Relaxed structures from a DFT study of an As vacancy near the interface of Al2O3 on As-terminated In0.5Ga0.5As(001)

They can include metastable forms and reference structures, such as a clean host or a free molecule. Learned potentials proposed many of the starting structures, and made any amorphous part.

A periodic cell (Al58As55Ga24H4In24O81, charge -4, net moment 1 μB), relaxed in r2SCAN:
246
Lattice="11.849 0 0 0 11.7451 0 -0.5169 -0.4714 31.2563" pbc="T T T"
As 4.005 4.823 0.147
As 0.947 0.75 0.252
As 8.126 7.72 0.274
As 8.383 1.877 0.378
As 10.627 4.785 0.399
H 5.232 5.689 0.375
As 0.61 6.509 0.508
As 3.476 9.383 0.619
As 9.65 9.64 0.673
In 5.884 2.764 1.335
In 11.782 2.74 1.643
In 5.784 8.74 1.602
Ga 2.684 11.497 1.656
Ga 8.687 11.678 1.841
Ga 2.604 5.802 1.9
Ga 8.988 5.874 1.881
In 11.697 8.588 1.973
As 4.193 1.354 2.95
As 7.347 4.31 3.015
As 4.188 7.215 3.232
As 7.27 10.178 3.239
As 10.187 1.328 3.259
As 1.425 4.19 3.305
As 1.429 10.127 3.349
As 10.114 7.231 3.545
Ga 2.888 2.771 4.629
Ga 8.703 2.817 4.586
In 5.754 5.668 4.658
In 5.629 11.669 4.673
Ga 2.825 8.65 4.783
Ga 8.637 8.73 4.801
In 11.68 11.588 4.833
In 11.75 5.681 4.894
As 1.506 1.38 6.139
As 7.334 1.359 6.081
As 4.18 4.229 6.178
As 10.027 4.208 6.189
As 7.271 7.195 6.187
As 10.013 10.144 6.231
As 4.089 10.204 6.248
As 1.416 7.28 6.317
Ga 8.734 -0.041 7.644
In 5.813 2.797 7.648
Ga 8.685 5.724 7.64
In 11.617 2.683 7.672
Ga 2.789 5.717 7.659
In 5.7 8.69 7.692
Ga 2.677 -0.071 7.777
In 11.66 8.855 7.874
As 4.27 1.31 9.118
As 1.45 4.181 9.086
As 7.373 4.255 9.132
As 10.071 7.139 9.102
As 7.407 10.118 9.09
As 10.246 1.074 9.215
As 4.083 7.213 9.165
In 1.16 10.544 9.67
Ga 8.833 2.677 10.437
In -0.167 5.646 10.549
Ga 2.811 2.672 10.568
In 5.709 5.708 10.58
Ga 8.825 8.694 10.608
In 5.818 11.531 10.605
Ga 2.697 8.644 10.75
As 1.368 1.009 11.71
As 10.393 10.251 11.772
As 7.46 1.314 12.016
As 10.14 4.089 12.03
As 7.382 7.15 12.008
As 4.161 4.158 12.073
As 1.415 7.015 12.132
As 4.323 9.959 12.101
Ga 8.937 -0.184 13.329
Ga 2.845 11.535 13.251
In -0.054 2.528 13.408
Ga 8.731 5.615 13.373
In -0.203 8.634 13.411
In 5.858 2.744 13.512
Ga 2.711 5.509 13.558
In 5.875 8.528 13.65
As 4.18 1.183 14.79
As 1.49 10.155 14.792
As 10.023 7.075 14.851
As 7.57 10.187 14.867
As 7.366 4.336 15.043
As 4.063 7.006 14.977
As 10.204 1.226 15.095
As 1.401 4.024 15.127
Ga 8.882 8.7 16.328
Ga 2.9 8.782 16.264
In 5.726 11.447 16.269
Ga 2.809 2.379 16.445
Ga 8.768 2.828 16.376
In -0.272 5.676 16.409
In 5.605 5.64 16.604
In -0.03 11.404 16.578
As 0.813 7.862 17.494
As 6.636 7.939 17.521
As 7.361 1.32 17.723
H 8.458 0.275 17.757
As 2.137 0.476 17.854
As 4.551 3.423 17.852
As 4.724 9.588 17.86
As 10.728 9.363 17.96
As 9.967 4.529 18.251
H 1.142 7.524 18.939
Al 2.961 3.993 19.435
O 9.619 -0.241 19.761
O 1.369 4.705 19.751
Al -0.209 3.784 19.853
O 6.874 5.912 19.852
Al 6.913 7.864 19.906
O -0.025 1.993 19.965
Al 8.635 5.729 19.98
Al 1.549 1.081 20.094
Al 7.464 1.763 20.132
O 6.935 9.632 20.208
O 4.513 0.427 20.333
O 8.757 7.509 20.422
Al 10.391 1.073 20.503
O 9.115 2.348 20.538
O 3.79 5.217 20.544
Al 8.317 10.696 20.516
Al 4.508 2.079 20.63
Al 5.595 10.857 20.564
O 2.689 2.55 20.686
O 6.15 2.846 20.69
O 7.112 0.199 20.915
Al 5.455 5.776 20.875
Al 2.099 5.895 21.022
O 5.434 7.543 21.086
O 1.095 -0.061 21.326
O 2.608 7.573 21.398
O 11.127 3.885 21.596
O 8.73 4.99 21.628
O 0.357 6.436 21.587
Al 9.818 8.289 21.667
O -0.337 8.938 21.853
O 9.101 9.916 21.903
Al 9.308 3.346 22.027
Al 4.128 8.36 21.994
O 4.707 10.08 21.988
O 10.469 0.781 22.292
O 4.417 2.729 22.437
Al 6.17 3.357 22.445
O 6.216 5.164 22.408
Al 1.055 7.9 22.375
Al 0.604 10.447 22.394
O 1.969 4.812 22.48
Al 2.699 3.224 22.646
Al 0.165 5.027 22.613
O 7.785 2.592 22.689
Al 7.895 5.936 22.93
O 9.265 7.208 22.999
O 1.896 9.445 23.034
Al 9.691 10.915 23.238
Al 11.399 1.9 23.32
O 1.222 2.489 23.273
Al 4.763 11.033 23.55
O 10.082 3.04 23.686
O 4.079 7.759 23.702
O 5.856 0.792 23.764
O 11.363 10.764 23.842
O 8.439 0.098 24.047
O 3.501 0.574 24.091
Al 7.417 1.552 24.073
O 1.216 7.329 24.062
O 7.059 7.127 24.197
O 6.09 3.181 24.305
O 11.4 5.223 24.289
Al 4.606 1.999 24.441
O 8.275 4.9 24.408
O 6.101 10.059 24.35
O 9.009 9.5 24.533
O 3.211 3.348 24.585
Al 8.765 7.778 24.618
Al 2.555 8.606 24.551
Al 5.37 7.215 24.768
O 3.732 10.022 24.821
Al 9.931 4.334 24.907
O -0.021 1.444 24.982
Al 7.669 10.509 24.967
Al 6.655 4.621 25.142
Al 1.515 2.459 25.164
O 5.108 5.51 25.271
Al 0.798 6.104 25.29
Al -0.16 -0.223 25.408
Al 2.988 -0.238 25.649
Al 3.571 4.661 25.795
O 7.806 1.685 25.891
O 2.463 5.963 25.898
O 1.33 10.802 25.931
O 9.512 7.026 25.957
Al 5.276 9.894 25.971
O 2.428 1.369 26.246
O 0.943 3.771 26.174
O 4.903 2.05 26.279
O 5.292 8.135 26.284
O 2.202 8.498 26.303
O 10.289 0.114 26.479
O 9.814 3.492 26.452
Al 9.454 1.714 26.638
O 7.054 10.293 26.593
O 6.79 4.102 26.791
O 0.259 6.777 26.83
O 4.383 11.173 26.843
Al 6.492 2.345 26.913
Al 10.561 7.592 27.221
O 11.107 9.302 27.239
Al 1.106 9.618 27.338
O 3.406 3.922 27.443
Al 3.424 2.103 27.531
Al 2.09 7.033 27.457
Al 1.075 3.743 27.928
Al 5.166 7.672 28.024
Al 10.577 10.866 27.985
O 3.785 6.599 28.197
Al 9.649 3.756 28.347
Al 7.634 10.073 28.266
O 9.31 1.991 28.387
Al 6.708 4.905 28.368
O 6.548 6.641 28.398
O 8.355 8.521 28.377
O 0.415 11.184 28.358
O 6.819 2.107 28.609
O 1.772 2.186 28.572
O 11.323 4.16 28.646
O 1.609 5.404 28.637
O 1.727 8.499 28.642
Al 4.694 11.279 28.622
O 4.659 9.217 28.733
O 8.996 11.165 28.682
O 8.422 4.974 28.763
O 10.317 6.807 28.81
O 4.379 1.391 28.861
Al 3.554 4.995 28.989
O 6.483 11.231 29.003
Al 8.41 6.92 29.119
O 2.918 11.078 29.134
O 5.324 4.197 29.169
Al 7.965 0.846 29.303
Al 1.5 0.511 29.358
Al -0.136 5.772 29.385
Al 3.022 9.32 29.578
Al 5.467 2.472 29.806
H 9.559 9.432 30.507

A periodic cell (Al58As55Ga24H4In24O81, charge -3), relaxed in r2SCAN:
246
Lattice="11.849 0 0 0 11.7451 0 -0.5169 -0.4714 31.2563" pbc="T T T"
As 0.909 0.802 0.224
As 7.903 2.119 0.228
As 4.103 4.748 0.203
As 8.078 7.778 0.25
As 10.632 4.876 0.392
H 5.229 5.753 0.391
As 0.645 6.57 0.515
As 3.406 9.379 0.629
As 9.559 9.739 0.66
In 11.776 2.812 1.613
In 5.717 8.765 1.611
Ga 2.591 11.492 1.641
In 5.673 2.957 1.735
Ga 8.476 0.047 1.784
Ga 2.596 5.778 1.926
Ga 8.969 5.968 1.854
In 11.631 8.652 1.958
As 4.042 1.331 3.047
As 10.056 1.416 3.122
As 7.352 4.455 3.119
As 4.14 7.234 3.241
As 7.183 10.229 3.229
As 1.373 4.214 3.332
As 1.355 10.167 3.356
As 10.07 7.296 3.547
Ga 8.659 2.864 4.606
In 5.564 -0.064 4.733
Ga 2.783 2.793 4.707
In 5.688 5.751 4.744
In 11.549 11.662 4.746
Ga 2.76 8.676 4.786
Ga 8.588 8.789 4.806
In 11.694 5.734 4.902
As 1.382 1.382 6.142
As 7.285 1.399 6.084
As 9.987 4.245 6.196
As 4.122 4.253 6.204
As 7.234 7.265 6.22
As 9.966 10.205 6.217
As 1.369 7.314 6.327
As 4.007 10.218 6.275
Ga 8.683 -0.004 7.653
In 11.563 2.726 7.699
In 5.76 2.817 7.672
Ga 2.74 5.749 7.68
Ga 8.642 5.758 7.654
In 5.645 8.737 7.729
Ga 2.556 -0.08 7.804
In 11.632 8.922 7.87
As 4.201 1.309 9.1
As 1.409 4.209 9.098
As 7.327 4.282 9.135
As 10.05 7.179 9.084
As 7.37 10.157 9.1
As 10.193 1.111 9.22
As 4.035 7.241 9.18
In 1.049 10.592 9.777
Ga 8.787 2.709 10.452
Ga 2.785 2.697 10.567
In 5.673 5.738 10.594
In 11.642 5.681 10.555
Ga 8.797 8.714 10.603
In 5.772 11.565 10.611
Ga 2.647 8.671 10.762
As 1.349 1.046 11.727
As 10.374 10.259 11.768
As 7.426 1.335 12.018
As 10.109 4.115 12.03
As 7.359 7.174 12.005
As 4.138 4.172 12.074
As 1.387 7.03 12.138
As 4.29 9.978 12.095
Ga 2.824 -0.193 13.26
Ga 8.919 -0.158 13.327
In -0.085 2.559 13.417
Ga 8.704 5.637 13.377
In 11.625 8.649 13.422
In 5.837 2.767 13.523
Ga 2.692 5.525 13.559
In 5.849 8.55 13.647
As 4.168 1.194 14.79
As 1.475 10.167 14.794
As 10.004 7.087 14.853
As 7.555 10.2 14.857
As 7.354 4.351 15.047
As 4.048 7.02 14.974
As 10.189 1.237 15.093
As 1.39 4.039 15.124
Ga 8.863 8.712 16.325
Ga 2.888 8.793 16.266
In 5.718 11.459 16.272
Ga 2.802 2.394 16.443
Ga 8.76 2.839 16.378
In 11.568 5.689 16.405
In 5.588 5.65 16.601
In -0.04 11.417 16.58
As 0.803 7.871 17.49
As 6.628 7.941 17.516
H 8.465 0.275 17.737
As 7.366 1.319 17.721
As 2.14 0.481 17.841
As 4.562 3.422 17.836
As 4.722 9.593 17.858
As 10.715 9.372 17.952
As 9.987 4.511 18.24
H 1.127 7.53 18.936
Al 2.983 3.98 19.432
O 9.635 -0.252 19.752
Al -0.185 3.769 19.848
O 1.392 4.693 19.752
O 6.89 5.898 19.84
Al 6.93 7.851 19.899
O 0 1.979 19.967
Al 8.651 5.712 19.959
Al 1.573 1.067 20.09
Al 7.486 1.749 20.131
O 6.953 9.618 20.201
O 4.529 0.409 20.328
O 8.777 7.489 20.41
Al 10.413 1.058 20.495
O 9.141 2.333 20.529
O 3.813 5.197 20.548
Al 8.337 10.679 20.508
Al 4.526 2.058 20.633
Al 5.615 10.842 20.56
O 2.714 2.536 20.688
O 6.163 2.831 20.686
O 7.133 0.184 20.912
Al 5.477 5.76 20.871
Al 2.123 5.875 21.027
O 5.458 7.526 21.087
O 1.13 -0.078 21.322
O 2.631 7.552 21.404
O 11.151 3.874 21.592
O 8.754 4.971 21.604
O 0.382 6.417 21.599
Al 9.848 8.265 21.651
O -0.307 8.919 21.85
O 9.128 9.889 21.886
Al 9.34 3.334 22.014
Al 4.151 8.343 21.992
O 4.731 10.062 21.986
O 10.498 0.754 22.285
O 4.44 2.703 22.446
Al 6.195 3.341 22.44
O 6.246 5.148 22.405
Al 1.081 7.879 22.383
Al 0.642 10.427 22.385
O 1.994 4.789 22.484
Al 2.717 3.2 22.645
Al 0.194 5.003 22.618
O 7.811 2.577 22.667
Al 7.931 5.917 22.906
O 9.29 7.185 22.987
O 1.928 9.425 23.036
Al 9.734 10.883 23.214
Al 11.425 1.871 23.32
O 1.245 2.46 23.279
Al 4.793 11.01 23.545
O 5.89 0.771 23.746
O 10.111 3.018 23.678
O 4.105 7.748 23.704
O 11.399 10.741 23.834
O 8.467 0.045 24.014
Al 7.47 1.505 24.022
O 3.53 0.547 24.09
O 1.242 7.318 24.077
O 7.089 7.082 24.22
O 6.114 3.175 24.301
O 11.442 5.196 24.302
O 6.129 10.029 24.348
Al 4.631 1.979 24.408
O 8.317 4.879 24.38
O 9.049 9.456 24.531
O 3.229 3.321 24.585
Al 8.807 7.735 24.619
Al 2.585 8.591 24.554
Al 5.393 7.208 24.772
O 3.766 10.002 24.829
Al 9.961 4.314 24.897
Al 7.707 10.464 24.948
O -0.004 1.419 24.99
Al 6.677 4.65 25.091
Al 1.545 2.426 25.174
O 5.113 5.503 25.251
Al 0.824 6.096 25.304
Al -0.129 -0.256 25.402
Al 3.021 -0.263 25.652
O 7.888 1.688 25.812
Al 3.599 4.633 25.787
O 2.483 5.926 25.923
O 1.361 10.767 25.928
O 9.569 6.983 25.952
Al 5.311 9.876 25.971
O 4.931 2.003 26.244
O 0.983 3.721 26.207
O 2.459 1.334 26.261
O 5.318 8.118 26.3
O 2.242 8.463 26.311
O 9.856 3.479 26.449
O 10.322 0.077 26.481
Al 9.511 1.694 26.614
O 7.098 10.277 26.582
O 6.813 4.119 26.741
Al 6.541 2.355 26.763
O 0.297 6.742 26.868
O 4.412 11.14 26.86
Al 10.589 7.566 27.235
O 11.142 9.273 27.251
Al 1.141 9.581 27.334
O 3.497 3.884 27.437
Al 3.489 2.064 27.528
Al 2.133 6.999 27.471
Al 1.101 3.696 27.952
Al 5.193 7.646 28.039
Al 10.62 10.845 27.99
O 3.826 6.55 28.234
Al 9.685 3.733 28.319
Al 6.748 4.879 28.337
O 8.408 8.487 28.349
Al 7.682 10.039 28.25
O 6.884 2.039 28.422
O 9.369 1.96 28.378
O 6.58 6.614 28.402
O 0.461 11.154 28.363
O 1.839 2.16 28.591
O 1.765 8.469 28.647
Al 4.737 11.243 28.633
O 11.352 4.126 28.667
O 8.455 4.944 28.746
O 1.667 5.332 28.679
O 9.035 11.143 28.701
O 10.343 6.776 28.823
O 4.684 9.184 28.765
O 4.445 1.365 28.885
Al 3.611 4.917 28.979
O 6.531 11.185 28.998
Al 8.439 6.894 29.112
Al 7.981 0.83 29.225
O 5.413 4.126 29.195
O 2.962 11.065 29.162
Al 1.538 0.491 29.355
Al -0.107 5.741 29.393
Al 3.042 9.303 29.589
Al 5.658 2.385 29.713
H 9.511 9.477 30.499

A periodic cell (Al58As55Ga24H4In24O81, charge -1), relaxed in r2SCAN:
246
Lattice="11.849 0 0 0 11.7451 0 -0.5169 -0.4714 31.2563" pbc="T T T"
As 7.942 2.07 0.249
As 4.12 4.686 0.226
As 0.947 0.782 0.257
As 8.121 7.744 0.276
As 10.66 4.825 0.427
H 5.227 5.711 0.426
As 0.688 6.483 0.545
As 3.455 9.346 0.646
As 9.618 9.696 0.661
In 5.768 8.726 1.613
Ga 2.636 11.457 1.643
In 11.817 2.783 1.656
In 5.708 2.922 1.729
Ga 8.542 0.003 1.781
Ga 9.012 5.938 1.877
In 11.716 8.615 1.923
Ga 2.624 5.667 1.982
As 4.067 1.304 3.057
As 7.389 4.417 3.122
As 10.106 1.375 3.16
As 4.151 7.189 3.242
As 7.258 10.181 3.236
As 1.396 10.143 3.361
As 1.397 4.13 3.453
As 10.152 7.281 3.529
Ga 8.712 2.849 4.596
In 5.647 -0.064 4.666
In 5.707 5.705 4.717
Ga 2.8 2.639 4.821
Ga 2.786 8.641 4.775
Ga 8.683 8.752 4.785
In 11.618 11.637 4.778
In 11.742 5.767 4.941
As 7.303 1.404 6.074
As 7.349 7.18 6.142
As 4.126 4.228 6.197
As 10.067 4.209 6.192
As 4.175 10.128 6.179
As 10.027 10.18 6.244
As 1.515 1.094 6.361
As 1.372 7.396 6.405
Ga 8.647 -0.053 7.58
In -0.126 2.722 7.615
Ga 8.715 5.733 7.624
Ga 2.761 5.759 7.631
In 5.812 8.669 7.604
In 5.753 2.803 7.653
In 11.661 9.04 8.049
Ga 2.904 11.187 8.066
As 4.171 7.214 9.027
As 4.2 1.308 9.13
As 10.064 1.306 9.064
As 1.41 4.273 9.082
As 7.336 4.294 9.1
As 10.038 7.214 9.093
As 7.344 10.194 9.094
Ga 2.914 9.076 10.107
In 11.642 11.191 10.146
Ga 2.748 2.744 10.513
Ga 8.764 2.834 10.517
In 5.831 -0.072 10.643
In 5.672 5.729 10.578
In -0.172 5.783 10.556
Ga 8.675 8.681 10.567
As 1.289 1.161 11.752
As 1.49 7.383 11.784
As 7.422 1.458 12.048
As 4.079 4.226 12.028
As 10.119 4.232 12.019
As 7.286 7.197 12.008
As 4.222 10.093 11.961
As 10.079 10.156 12.015
Ga 2.765 -0.153 13.222
Ga 2.652 5.777 13.344
Ga 8.673 5.699 13.385
In -0.142 8.633 13.411
Ga 8.799 -0.011 13.462
In -0.145 2.675 13.453
In 5.779 2.867 13.541
In 5.742 8.625 13.574
As 4.109 1.251 14.734
As 9.991 7.152 14.82
As 1.436 10.245 14.78
As 3.988 7.117 14.906
As 7.42 10.275 14.852
As 1.377 4.234 14.986
As 7.326 4.425 15.045
As 10.158 1.336 15.127
Ga 2.849 8.864 16.249
In 5.61 -0.201 16.311
Ga 2.768 2.557 16.342
Ga 8.799 8.784 16.271
Ga 8.713 2.924 16.436
In 11.529 5.745 16.393
In 5.517 5.733 16.549
In -0.067 11.494 16.588
As 0.756 7.936 17.455
As 6.587 7.981 17.494
H 8.403 0.315 17.713
As 7.309 1.367 17.729
As 4.537 3.531 17.723
As 2.121 0.626 17.764
As 4.677 9.616 17.849
As 10.656 9.441 17.899
As 9.992 4.521 18.225
H 1.078 7.629 18.906
Al 3.002 3.962 19.422
O 9.608 -0.238 19.733
O 1.403 4.675 19.748
Al -0.174 3.762 19.848
O 6.882 5.899 19.814
Al 6.92 7.847 19.889
O -0.009 1.974 19.963
Al 8.64 5.713 19.96
Al 1.569 1.07 20.065
Al 7.458 1.752 20.154
O 6.942 9.616 20.183
O 4.507 0.364 20.322
O 8.774 7.489 20.395
Al 10.397 1.06 20.489
O 9.124 2.34 20.515
O 3.821 5.17 20.549
Al 8.33 10.676 20.503
Al 5.617 10.825 20.594
O 2.741 2.515 20.653
O 6.099 2.804 20.699
Al 4.495 1.979 20.757
O 7.12 0.176 20.921
Al 5.477 5.751 20.863
Al 2.13 5.851 21.031
O 5.456 7.518 21.075
O 1.142 -0.105 21.274
O 2.637 7.529 21.403
O 11.142 3.878 21.58
O 8.74 4.967 21.597
O 0.386 6.404 21.593
Al 9.846 8.254 21.65
O -0.305 8.906 21.838
O 9.128 9.881 21.872
Al 9.334 3.33 22.009
Al 4.15 8.323 22.002
O 4.74 10.041 22.005
O 10.498 0.749 22.272
O 6.24 5.138 22.397
Al 1.084 7.866 22.381
Al 0.655 10.416 22.363
O 4.416 2.668 22.494
Al 6.182 3.336 22.455
O 1.986 4.776 22.494
Al 0.184 5 22.62
O 7.799 2.563 22.651
Al 2.711 3.207 22.726
Al 7.925 5.907 22.915
O 9.291 7.171 22.984
O 1.935 9.411 23.029
Al 9.737 10.862 23.21
Al 11.415 1.85 23.331
O 1.241 2.43 23.3
Al 4.798 10.983 23.569
O 5.893 0.754 23.742
O 10.105 3.008 23.67
O 4.109 7.724 23.711
O 11.412 10.739 23.815
O 8.475 0.032 24.011
Al 7.473 1.49 24.017
O 3.536 0.52 24.111
O 1.24 7.306 24.08
O 7.094 7.071 24.22
O 6.116 3.158 24.309
O -0.403 5.178 24.31
Al 4.636 1.948 24.431
O 8.314 4.863 24.384
O 6.138 10.016 24.367
O 9.062 9.445 24.522
O 3.223 3.303 24.611
Al 8.817 7.722 24.622
Al 2.586 8.574 24.558
Al 5.398 7.187 24.78
O 3.771 9.973 24.844
Al 9.961 4.299 24.9
O -0.028 1.401 25.008
Al 7.721 10.452 24.959
Al 6.683 4.625 25.113
Al 1.529 2.394 25.206
O 5.121 5.482 25.265
Al 0.823 6.09 25.311
Al -0.13 -0.286 25.399
Al 3.024 -0.294 25.669
O 7.894 1.664 25.814
Al 3.605 4.615 25.808
O 2.48 5.9 25.933
O 1.358 10.742 25.937
O 9.576 6.971 25.96
Al 5.324 9.849 25.988
O 0.978 3.684 26.237
O 2.462 1.305 26.279
O 4.941 1.973 26.259
O 5.33 8.09 26.313
O 2.243 8.437 26.319
O 9.859 3.455 26.448
O 10.322 0.036 26.485
Al 9.525 1.663 26.606
O 7.118 10.247 26.595
Al 6.554 2.324 26.779
O 6.819 4.089 26.761
O 0.303 6.714 26.888
O 4.419 11.111 26.876
Al 10.594 7.539 27.254
O 11.151 9.244 27.271
Al 1.146 9.553 27.346
Al 3.498 2.035 27.541
O 3.512 3.855 27.452
Al 2.142 6.976 27.477
Al 1.101 3.657 27.977
Al 10.631 10.818 27.998
Al 5.205 7.613 28.05
O 3.834 6.519 28.247
Al 9.692 3.702 28.309
Al 7.698 10.007 28.262
O 9.378 1.927 28.373
O 6.897 2.017 28.442
Al 6.756 4.845 28.359
O 6.591 6.581 28.43
O 8.421 8.453 28.372
O 0.469 11.127 28.386
O 1.853 2.129 28.614
Al 4.751 11.212 28.647
O 11.353 4.091 28.691
O 1.677 5.291 28.703
O 1.778 8.441 28.661
O 9.051 11.109 28.721
O 8.466 4.908 28.768
O 10.359 6.743 28.848
O 4.701 9.153 28.781
O 4.456 1.335 28.9
Al 3.615 4.886 28.988
O 6.547 11.159 29.009
Al 8.45 6.856 29.121
Al 7.997 0.797 29.224
O 5.421 4.095 29.223
O 2.976 11.034 29.184
Al 1.554 0.46 29.368
Al -0.09 5.704 29.404
Al 3.059 9.271 29.596
Al 5.666 2.351 29.724
H 9.529 9.435 30.489

A periodic cell (Al58As55Ga24H4In24O81, charge -1), relaxed in r2SCAN:
246
Lattice="11.849 0 0 0 11.7451 0 -0.5169 -0.4714 31.2563" pbc="T T T"
As 0.915 0.793 0.242
As 7.91 2.091 0.248
As 4.109 4.76 0.227
As 8.076 7.765 0.273
As 10.629 4.867 0.413
H 5.235 5.767 0.411
As 0.64 6.554 0.511
As 3.43 9.371 0.644
As 9.547 9.73 0.678
In 11.788 2.809 1.62
In 5.741 8.758 1.623
Ga 2.604 11.482 1.637
In 5.676 2.959 1.713
Ga 8.463 0.03 1.798
Ga 2.594 5.787 1.931
Ga 8.977 5.964 1.872
In 11.655 8.657 1.921
As 4.06 1.323 3.038
As 10.057 1.404 3.125
As 7.349 4.447 3.12
As 1.377 4.224 3.348
As 4.131 7.249 3.258
As 7.186 10.216 3.282
As 1.362 10.161 3.354
As 10.094 7.317 3.532
Ga 8.657 2.852 4.578
Ga 2.804 2.779 4.669
In 5.686 5.753 4.72
In 5.533 11.666 4.748
In 11.55 11.652 4.727
Ga 2.761 8.691 4.8
Ga 8.634 8.785 4.817
In 11.701 5.769 4.885
As 1.4 1.371 6.114
As 7.294 1.372 6.074
As 9.972 4.279 6.149
As 4.141 4.227 6.181
As 7.237 7.267 6.199
As 10.061 10.153 6.266
As 3.94 10.253 6.334
As 1.379 7.324 6.362
Ga 8.682 -0.064 7.579
In 5.763 2.79 7.649
In 11.609 2.804 7.565
Ga 2.725 5.688 7.623
Ga 8.633 5.762 7.621
In 5.676 8.793 7.659
Ga 2.465 -0.031 7.915
In 11.71 8.881 8.02
As 10.161 1.221 9.062
As 4.183 1.337 9.112
As 1.409 4.203 9.085
As 7.377 4.223 9.104
As 4.162 7.128 9.059
As 10.015 7.166 9.089
As 7.38 10.164 9.09
In 0.326 11.225 9.755
Ga 8.793 2.709 10.515
In 11.598 5.638 10.501
In 5.782 -0.149 10.557
Ga 2.797 2.737 10.574
In 5.753 5.658 10.591
Ga 8.766 8.7 10.591
Ga 3.023 8.226 10.873
As 1.338 1.148 11.784
As 10.301 10.252 11.801
As 7.404 1.337 12.022
As 10.097 4.134 12.049
As 7.335 7.19 12.004
As 4.21 10.018 11.995
As 4.137 4.197 12.078
As 1.316 7.027 12.094
Ga 2.754 -0.197 13.267
Ga 8.885 -0.119 13.366
Ga 8.677 5.656 13.389
In 11.62 8.691 13.442
In -0.13 2.603 13.479
In 5.826 2.782 13.541
Ga 2.688 5.553 13.553
In 5.788 8.565 13.615
As 4.147 1.186 14.754
As 9.996 7.104 14.832
As 1.444 10.188 14.809
As 7.49 10.224 14.83
As 7.34 4.369 15.049
As 4.016 7.056 14.952
As 10.15 1.261 15.119
As 1.368 4.092 15.11
Ga 8.809 8.722 16.291
Ga 2.866 8.813 16.274
In 5.68 11.486 16.299
Ga 2.8 2.431 16.41
Ga 8.732 2.871 16.428
In 11.54 5.716 16.425
In 5.552 5.672 16.583
In -0.07 11.452 16.605
As 0.77 7.902 17.481
As 6.606 7.943 17.504
H 8.438 0.286 17.739
As 7.335 1.329 17.742
As 2.132 0.512 17.807
As 4.553 3.468 17.768
As 4.696 9.587 17.841
As 10.66 9.396 17.916
As 9.986 4.501 18.236
H 1.084 7.588 18.932
Al 3.001 3.958 19.432
O 9.628 -0.25 19.741
O 1.403 4.673 19.747
O 6.883 5.895 19.826
Al -0.173 3.757 19.854
Al 6.925 7.846 19.899
O -0.001 1.968 19.959
Al 8.64 5.708 19.966
Al 1.572 1.059 20.081
Al 7.469 1.746 20.166
O 6.948 9.618 20.184
O 4.531 0.369 20.32
O 8.776 7.485 20.4
Al 10.408 1.054 20.497
O 9.133 2.333 20.522
O 3.82 5.174 20.546
Al 8.342 10.671 20.507
Al 5.634 10.831 20.612
Al 4.504 1.991 20.731
O 2.736 2.507 20.651
O 6.116 2.804 20.701
O 7.139 0.172 20.939
Al 5.476 5.753 20.871
Al 2.129 5.854 21.031
O 5.456 7.521 21.081
O 1.136 -0.101 21.298
O 2.636 7.531 21.404
O 11.147 3.872 21.586
O 8.744 4.963 21.602
O 0.385 6.402 21.594
Al 9.848 8.25 21.655
O -0.305 8.904 21.844
O 9.13 9.876 21.88
Al 9.337 3.327 22.015
Al 4.149 8.328 22.005
O 4.74 10.046 22.009
O 10.498 0.748 22.281
O 6.24 5.138 22.402
Al 1.084 7.865 22.384
Al 0.649 10.414 22.377
O 4.418 2.674 22.482
Al 6.183 3.335 22.456
O 1.99 4.776 22.491
Al 0.187 4.997 22.623
O 7.8 2.564 22.656
Al 2.714 3.207 22.728
Al 7.924 5.906 22.916
O 9.287 7.171 22.986
O 1.934 9.41 23.032
Al 9.732 10.859 23.22
Al 11.415 1.854 23.335
O 1.239 2.439 23.302
Al 4.793 10.989 23.573
O 5.89 0.758 23.746
O 10.105 3.01 23.677
O 4.105 7.73 23.713
O 11.405 10.733 23.827
O 8.471 0.033 24.016
Al 7.471 1.492 24.021
O 3.532 0.527 24.112
O 1.237 7.307 24.081
O 7.088 7.072 24.221
O 6.111 3.162 24.31
O 11.443 5.182 24.31
Al 4.634 1.954 24.433
O 8.31 4.865 24.386
O 6.133 10.019 24.368
O 9.053 9.447 24.527
O 3.223 3.309 24.608
Al 8.807 7.725 24.62
Al 2.582 8.577 24.561
Al 5.394 7.194 24.783
O 3.765 9.98 24.846
Al 9.958 4.304 24.903
O -0.026 1.403 25.009
Al 7.713 10.457 24.963
Al 6.677 4.633 25.11
Al 1.525 2.401 25.206
O 5.115 5.489 25.265
Al 0.817 6.093 25.314
Al -0.136 -0.28 25.406
Al 3.019 -0.286 25.67
O 7.89 1.672 25.815
Al 3.601 4.622 25.808
O 2.474 5.907 25.934
O 1.355 10.749 25.939
O 9.567 6.973 25.956
Al 5.317 9.858 25.991
O 0.973 3.694 26.234
O 2.457 1.314 26.28
O 4.934 1.982 26.259
O 5.325 8.099 26.314
O 2.236 8.443 26.319
O 10.315 0.049 26.488
O 9.854 3.463 26.452
Al 9.518 1.674 26.613
O 7.106 10.263 26.597
Al 6.547 2.334 26.775
O 6.812 4.098 26.759
O 0.293 6.721 26.889
O 4.412 11.12 26.877
Al 10.583 7.551 27.243
O 11.141 9.255 27.264
Al 1.138 9.561 27.345
Al 3.49 2.046 27.542
O 3.504 3.866 27.452
Al 2.136 6.983 27.479
Al 1.094 3.671 27.976
Al 10.62 10.827 27.999
Al 5.198 7.626 28.052
O 3.828 6.531 28.245
Al 9.684 3.716 28.316
Al 7.684 10.023 28.265
O 9.372 1.94 28.38
O 6.891 2.024 28.436
Al 6.746 4.853 28.356
O 6.581 6.589 28.426
O 8.401 8.469 28.372
O 0.46 11.134 28.382
O 1.843 2.142 28.613
Al 4.74 11.224 28.648
O 11.346 4.11 28.687
O 1.669 5.308 28.696
O 1.768 8.45 28.66
O 9.04 11.123 28.721
O 8.454 4.919 28.766
O 10.335 6.76 28.832
O 4.69 9.165 28.781
O 4.446 1.346 28.9
Al 3.609 4.901 28.988
O 6.535 11.173 29.014
Al 8.433 6.871 29.115
Al 7.99 0.812 29.228
O 5.412 4.102 29.221
O 2.964 11.046 29.181
Al 1.542 0.471 29.364
Al -0.103 5.734 29.378
Al 3.047 9.284 29.596
Al 5.661 2.359 29.716
H 9.451 9.496 30.508
